{"formula": "Si4O5N2 in the amorphous state", "case": "one CH4 molecule, at the bottleneck of one simulation cell, within a ring of 6 Si, 3 N and 3 O, centered 1.97 Å from the nearest atom of the unperturbed glass, shortest contact H···O 1.89 Å", "xc": "rev-vdW-DF2 on r²SCAN+rVV10 geometries", "remark": "not checked against measurements; a learned potential made the glass", "barrier to permeation (highest point of the easiest path through the glass, relative to the free gas) [eV]": 2.40, "barrier to diffusion (highest point of the easiest path through the glass, relative to the lowest site) [eV]": 2.66}
{"formula": "first transition state in the aqueous cleavage of the Si-N bond of Si(NHSiH3)3-NH2 (a cluster model of silicon nitride) by water (helped by H2PO4⁻)", "case": "3 further explicit waters, etchant at 1 mol/L, associative path; at this point: Si-O forms and H transfer", "xc": "ωB97M-V/SMD//B3LYP-D4", "Si-N Wiberg bond order (bond to the leaving group)": 0.52, "intrinsic atomic orbital charge on the central Si [e]": 1.71, "intrinsic atomic orbital charge on the leaving N [e]": -0.78, "Si-O Wiberg bond order (forming bond)": 0.37}
{"formula": "amorphous phase of In-Ga-Zn-O with 4:1:1 cation stoichiometry", "case": "In atom (bonded to 5 O; 3.93 Å from the defect) at interstitial H (charge -1; as H on metal; nearest metals Zn at 1.7 Å, In at 2.1 Å, Ga at 2.2 Å, In at 3.2 Å and In at 3.7 Å)", "xc": "HSE06 on r²SCAN geometries", "remark": "such values missed their lab check, which had only other elements; a learned potential made the glass; usually not the lowest form at this charge; includes a lasting rearrangement of the glass", "quadrupole coupling C_Q of ¹¹⁵In [MHz]": 236}
{"formula": "gas-phase dissociative electron attachment e⁻ + SnMe2I2 → SnMeI2 + CH3⁻", "xc": "ωB97M-V//ωB97X-D3(BJ)", "remark": "not checked against measurements", "thermochemical threshold energy at 0 K [eV]": 2.75}
{"formula": "the reaction BCl2* → BCl* + Cl* on Ir(111)", "xc": "harmonic transition-state theory on r²SCAN+rVV10//rev-vdW-DF2", "remark": "the same calculation in rev-vdW-DF2 missed its lab check on barriers", "log10 of the forward rate constant in s⁻¹ (200 °C)": 11.9, "log10 of the forward rate constant in s⁻¹ (300 °C)": 12.1, "log10 of the forward rate constant in s⁻¹ (400 °C)": 12.2, "log10 of the backward rate constant in s⁻¹ (300 °C, per site at unit coverages)": 4.5}
{"formula": "Ga2O3 in the amorphous state", "case": "Ga atom (with a share of the trapped electrons; neighbours O at 1.81, 1.91 and 1.96 Å; nearest metal Ga at 2.48 Å; 1.55 Å from the defect) at an O vacancy (charge 0; the missing O was bonded to 4 Ga; nearest metals Ga at 1.5 Å, Ga at 1.8 Å, Ga at 2.3 Å, Ga at 2.3 Å and Ga at 3.4 Å)", "xc": "HSE06 on r²SCAN geometries", "remark": "such values missed their lab check; a learned potential made the glass", "quadrupole coupling C_Q of ⁷¹Ga [MHz]": -34.6, "field-gradient asymmetry η": 0.27}
{"formula": "Mn + In system (two neutral atoms in free space)", "case": "state: lowest found, energy reference: free atoms", "xc": "scalar-relativistic LDA", "remark": "not checked against measurements", "interaction energy (1.3 Å apart) [eV]": 41.76, "interaction energy (1.4 Å apart) [eV]": 27.20, "interaction energy (1.5 Å apart) [eV]": 17.39, "interaction energy (1.6 Å apart) [eV]": 10.73, "interaction energy (1.8 Å apart) [eV]": 3.504, "interaction energy (2 Å apart) [eV]": 0.465}
{"formula": "gaseous SnH3(tBu)⁻", "case": "doublet, anion of: (tert-butyl)trihydridotin", "xc": "ωB97X-D3(BJ)", "remark": "the ion is at best metastable", "shortest Sn-H distance (center to ligand) [Å]": 1.769, "longest Sn-H distance (center to ligand) [Å]": 1.856, "Sn-C distance (center to ligand) [Å]": 2.373, "smallest C-Sn-H angle [degrees]": 92, "largest C-Sn-H angle [degrees]": 171, "smallest H-Sn-H angle [degrees]": 94}
{"formula": "bixbyite indium oxide", "case": "N_i defect, charge +3, atom: In with 6 O at 2.08 to 2.43 Å, 2.8 Å from the defect", "xc": "DFT (r2SCAN)", "Bader charge of In (ground state) [e]": 1.93, "change in the Bader charge of In (from the perfect crystal) [e]": -0.01}
{"formula": "amorphous In-Ga-Zn oxide (In:Ga:Zn = 1:1:2)", "case": "In atom (bonded to 5 O; 3.91 Å from the defect) at interstitial H (charge -1; as H on metal; nearest metals Zn at 1.6 Å, Zn at 1.9 Å, Zn at 2.6 Å, Ga at 2.8 Å and Zn at 3.2 Å)", "xc": "LAK on r²SCAN geometries", "remark": "such values missed their lab check, which had only other elements; a learned potential made the glass; usually not the lowest form at this charge", "quadrupole coupling C_Q of ¹¹⁵In [MHz]": -115}
{"formula": "non-crystalline Si3N4 with 4.3 surface NH2 and 4.3 surface NH per square nanometer", "case": "reaction [CH3O3S]* + MoO2Cl2 → Cl* + [CH3O3S]MoO2Cl at a full inhibitor layer of methanesulfonic acid (bound by MeSO3H + NH2* → CH3SO3* + NH3; 3.4 per nm²), less one molecule per cell,, 1.16 nm² surface unit cell", "xc": "ωB97M-V//r²SCAN+rVV10", "remark": "not checked against measurements; its edge-sharing tetrahedra may be unusually reactive; one patch of a glass that a learned potential made; the slab has a lower form", "transition-state energy (relative to the separated reactants) [eV]": 1.28, "activation barrier (from the adsorbed state) [eV]": 2.33, "reaction energy (from the separated reactants to the adsorbed products) [eV]": -0.28, "reaction energy (from the separated reactants to the separated products) [eV]": 0.90}
{"formula": "amorphous InGaZnO4 of low density (5.53 g/cm³)", "case": "O atom (bonded to 1 In and 2 Ga; 3.33 Å from the defect) at an O vacancy holding one H (charge -1; as H on metal; the missing O was bonded to 2 In, 1 Ga and 1 Zn; nearest metals Zn at 1.9 Å, Ga at 2.0 Å, In at 2.6 Å, In at 2.8 Å and Ga at 3.2 Å)", "xc": "DFT (r2SCAN)", "remark": "not checked against measurements; a learned potential made the glass; metals trap two of the electrons, and in HSE06 such forms are almost never as stable as charge +1; without the cell's charged background, about 0.2 eV higher per unit of positive charge; with the core hole its sign may differ", "initial-state O 1s binding-energy shift (relative to its element's mean in the defect-free film) [eV]": -0.29, "initial-state O 1s binding-energy shift (relative to the same atom without the defect) [eV]": -0.19}
{"formula": "dried amorphous SiO2, with strained, exposed Si and 1.4 free OH per nm²", "case": "P atom (bonded to 3 H, and to Si of the surface) of intact adsorbed PH3, coverage 0.69 per nm²", "xc": "r²SCAN+rVV10", "remark": "one small patch, and a learned potential made the glass; the surface is metastable, as it has a lower form", "shortest bond length P-H [Å]": 1.40, "longest bond length P-H [Å]": 1.41, "bond length P-Si (to the surface) [Å]": 2.36, "height above the adsorbate-free surface's top heavy atom [Å]": 0.6}
{"formula": "monoclinic hafnium oxide", "case": "nearest-neighbor H_i–Sc_Hf pair, total magnetic moment 1 μB for q = -1 and 0 μB for q = -2", "xc": "DFT (r2SCAN)", "remark": "one charge is never the lowest (negative U); the pair isn't bound at some charges; one vibration describes it poorly; the host also self-traps holes; such barriers missed their lab check, and real ones can be far lower", "classical capture barrier from the configuration-coordinate curves (hole capture at charge -2) [eV]": 0.23}
{"formula": "otherwise H-saturated Si(001)(2×1)", "case": "reaction B2H6(g) → BH3* + BH3(g) (dissociative adsorption; one BH3 stays on the Si atom) at the two atoms of one dimer (bare Si and bare As), surface cell area 2.36 nm²", "xc": "rev-vdW-DF2//r²SCAN+rVV10", "remark": "r2SCAN+rVV10 missed its lab check on barriers; the products lie above the transition state; the saddle may be that of another motion", "overall barrier (largest rise from any state to a later one, desorption included) [eV]": 1.30}
{"formula": "unsupported (010) nanosheet comprising 2 cationic layers of orthorhombic Pca21-ZrO2", "case": "polar axis along c, 2 H2O adsorbed on each surface per 27 Å² cell", "xc": "r²SCAN+rVV10", "remark": "the same calculation in HSE06 missed its lab check; sensitive to the arrangement of H; the k-mesh can miss a band edge", "ionisation energy (from the bulk band edge, mean of both faces) [eV]": 7.01}
{"formula": "reaction Al(dmap)I2* → AlI2* + dmap* on Al-terminated θ-CuAl2(001)", "case": "dmap: 1-dimethylamino-2-propoxide", "xc": "RPBE//rev-vdW-DF2", "remark": "DFT didn't follow the whole path", "activation barrier from the adsorbed reactant [eV]": 1.10, "energy of the transition state relative to the gas-phase reactant [eV]": 0.48}
{"formula": "clean (111) surface of copper", "case": "surface Cu atom (bonded to H and 9 Cu, and to Si of the adsorbate; 0.1 Å above the adsorbate-free surface's top heavy atom) beside reacted SiH3(NiPr2) (split into C6H16NSi (on Cu) and H (on Cu)), coverage = 1.14/nm2", "xc": "PBEsol ΔSCF on r²SCAN+rVV10 geometries", "remark": "its lab check passed, but had no case like this; other products may be lower", "core-level Cu 2p3/2 binding energy (from the Fermi level, calibrated to one measured line) [eV]": 933.16, "core-level Cu 2p3/2 binding-energy shift (relative to the substrate's own line) [eV]": 0.35}
{"formula": "gas-phase reaction FeCp2 + H2O → FeCp(OH) + CpH", "xc": "transition-state theory on CCSD(T)//PBE0-D3(BJ)", "remark": "not checked against measurements; a large T1 diagnostic; the products need a change of spin; the barrier from the reactants' complex may be much higher", "log10 of the rate per molecule in s⁻¹ under 100 Pa of the co-reactant (200 °C)": -23.9, "log10 of the rate per molecule in s⁻¹ under 100 Pa of the co-reactant (300 °C)": -19.0, "log10 of the rate per molecule in s⁻¹ under 100 Pa of the co-reactant (400 °C)": -15.5}
{"formula": "gas-phase complex formed between MoOCl3 and BH3 prior to the addition step that gives MoH(BH2O)Cl3", "case": "total electron spin 1/2", "xc": "ωB97X-D3(BJ)", "B-H distance (bond that the reaction breaks) [Å]": 1.31, "B-H Mayer bond order (bond that the reaction breaks)": 0.55, "Mo-H distance (bond that the reaction forms) [Å]": 1.85, "Mo-H Mayer bond order (bond that the reaction forms)": 0.40, "B-O distance (bond that the reaction forms) [Å]": 3.38, "B-O Mayer bond order (bond that the reaction forms)": 0.00}
{"formula": "pristine (100) surface of TiN", "case": "TiCl4 adsorbed on a full inhibitor layer of butanethiol (bound by BuSH → C4H9S* + ½ H2; 5.6 per nm²), 1.78 nm² surface unit cell", "xc": "rev-vdW-DF2//r²SCAN+rVV10", "remark": "not checked against measurements; the reference layer relaxed to a lower form", "molecular adsorption energy (negative if bound) [eV]": -0.33}
{"formula": "gas-phase reaction AlBrI2 → AlBrI + I", "xc": "ωB97M-V//PBE0-D3(BJ)", "remark": "not checked against measurements", "reaction enthalpy at 298 K [kJ/mol]": 318.1}
{"formula": "ScI(OH)⁻ + I dissociation channel of electron attachment to an isolated ScI2(OH) molecule", "xc": "B2GP-PLYP-D3(BJ)//ωB97X-D3(BJ)", "remark": "not checked against measurements", "thermochemical threshold energy at 0 K [eV]": 2.75}
{"formula": "amorphous TiO2 with 4.1 OH per 100 Å² of surface", "case": "reaction [C2H5O]* + Ru(tmm)(CO)3 → [C2H5O]Ru(tmm)(CO)2* + CO (Ru(tmm)(CO)3 = tricarbonyl(trimethylenemethane)ruthenium) at a full inhibitor layer of ethanol (bound by EtOH + OH* → C2H5O* + H2O; 4.1 per nm²), A = 1.46 nm², P = 10 Pa", "xc": "transition-state theory on optB88-vdW//r²SCAN+rVV10", "remark": "not checked against measurements; an unconfirmed saddle; one patch of a glass that a learned potential made; with estimated vibrations", "Arrhenius activation energy of the reaction from the adsorbed state (250 °C) [eV]": 1.58, "log10 of the rate constant of the reaction from the adsorbed state in s⁻¹ (250 °C)": -2.4, "log10 of the reverse rate constant in s⁻¹ (250 °C)": 9.7, "log10 of the reaction probability per collision (250 °C)": -12.9}
{"formula": "otherwise saturated H/Si(001)-(2×1) surface", "case": "reaction GeH3C4H9(g) → GeH2C4H9* + H* (dissociative adsorption) at the two atoms of one dimer (bare Si and bare Si), 2.36 nm² surface cell", "xc": "rev-vdW-DF2//r²SCAN+rVV10", "remark": "not checked against measurements", "adsorption energy before reaction (negative if bound) [eV]": -0.65, "reaction energy (from the separated reactants to the product) [eV]": -2.52}
{"formula": "dissociation of adsorbed CH3CH(CH3)CH3 into CH3CH(CH2)CH3* and H* on Al-terminated RuAl(100)", "xc": "harmonic transition-state theory on rev-vdW-DF2", "remark": "this method missed its lab check on barriers", "log10 of the forward rate constant in s⁻¹ (200 °C)": -2.2, "log10 of the forward rate constant in s⁻¹ (300 °C)": 0.2, "log10 of the forward rate constant in s⁻¹ (400 °C)": 1.9, "log10 of the backward rate constant in s⁻¹ (300 °C, per site at unit coverages)": 1.0, "log10 of the reaction probability per collision from the gas (300 °C)": -11.9}
{"formula": "a (001) superlattice of anatase TiO2 and GeO2", "case": "2 and 2 cation planes in turn, stress-free, space group P21/m", "xc": "DFT (PBEsol)", "remark": "not checked against measurements", "lowest zone-center optical phonon (24-atom cell, no LO-TO splitting) [cm-1]": 69, "highest zone-center optical phonon (24-atom cell, no LO-TO splitting) [cm-1]": 812}
{"formula": "Al/Ta co-doped orthorhombic Pbcn Hf0.5Zr0.5O2 with 6.25% Al and 6.25% Ta on the cation sites", "case": "zero stress, one Hf14Zr14Al2Ta2O64 special quasirandom structure (SQS)", "xc": "HSE06 on r²SCAN+rVV10 geometries", "remark": "not checked against measurements", "highest filled level relative to the polar Pca21 phase's (aligned at the anions) [eV]": -0.30, "lowest empty level relative to the polar Pca21 phase's (aligned at the anions) [eV]": 0.03}
{"formula": "bare Ge(100), with buckled dimers (p(2×2))", "case": "N atom (in N2, which has no bond to the surface; bonded to N; one of 2 alike) of reacted N2O (split into N2 (with no bond to the surface) and O (on Ge)), coverage 0.78 per nm²", "xc": "PBEsol ΔSCF on r²SCAN+rVV10 geometries", "remark": "other products may be lower; less sure, as electrons probably drifted into a level that the hole pulls down; a charge-transfer final state, so the main line may lie higher", "core-level N 1s binding energy (from the vacuum level of the adsorbate-free surface, calibrated to one measured line) [eV]": 405.38}
{"formula": "gaseous InH3(NCMe)", "case": "name: (acetonitrile)trihydridoindium", "xc": "B2GP-PLYP-D3(BJ)//ωB97X-D3(BJ)", "remark": "not checked against measurements", "vertical ionization energy [eV]": 9.30, "adiabatic ionization energy (the cation is in loosely held pieces) [eV]": 8.27, "adiabatic electron affinity (the anion is in loosely held pieces) [eV]": 0.37, "anion vertical detachment energy (the anion is in loosely held pieces) [eV]": 1.57}
{"formula": "gas-phase reaction [TiCl4]2 → 2 TiCl4", "xc": "CCSD(T)//PBE0-D3(BJ)", "remark": "not checked against measurements; the dimer is a loose pair", "dissociation enthalpy at 298 K [kJ/mol]": 11.6}
{"formula": "the reaction Al(CH3)3* + MoF6* → Al(CH3)3F* + MoF5* on Mo(110)", "xc": "rev-vdW-DF2", "remark": "this method missed its lab check; an adsorbed state has a lower form, perhaps behind a barrier; only an estimate, as no saddle converged; the top lies below the separated reactants or products", "activation barrier from the separately adsorbed reactants [eV]": -0.63}